PtPd5As (space group P4/mmm) / optB86b-vdW / density of electronic states g(E) within roughly 0.4 eV on either side of the Fermi level 0.863 states/eV per atom